Computed values

r2SCAN predicts that Li2BaGeSe2S2 [C2] has an average Bader charge of Li of 0.89 e, an average Bader charge of Ba of 1.49 e, an average Bader charge of Ge of 1.27 e, an average Bader charge of Se of -1.08 e and an average Bader charge of S of -1.19 e. r2SCAN+U predicts that Ba4ZrV3O12 [C2] has an average Bader charge of Ba of 1.61 e, an average Bader charge of Zr of 2.62 e, an average Bader charge of V of 2.15 e and an average Bader charge of O of -1.29 e. r2SCAN gives Ba3AgF7 [Cmcm] an average Bader charge of Ag of 0.72 e, an average Bader charge of Ba of 1.71 e and an average Bader charge of F of -0.84 e. r2SCAN predicts that HfNi14Ga [P4/mmm] has an average Bader charge of Hf of 1.53 e, an average Bader charge of Ni of -0.14 e and an average Bader charge of Ga of 0.46 e. r2SCAN predicts that SrPd3Al2 [P6/mmm] has an average Bader charge of Sr of 1.39 e, an average Bader charge of Pd of -1.49 e and an average Bader charge of Al of 1.54 e. r2SCAN gives Fe2HfIn [Pmma] an average Bader charge of Fe of -0.42 e, an average Bader charge of Hf of 1.33 e and an average Bader charge of In of -0.50 e. r2SCAN+rVV10 gives NaCl-type SnSe an average Bader charge of Sn of 0.91 e and an average Bader charge of Se of -0.91 e. r2SCAN predicts that Sc3MnGa2 [Cmmm] has an average Bader charge of Sc of 1.36 e, an average Bader charge of Mn of -0.93 e and an average Bader charge of Ga of -1.58 e.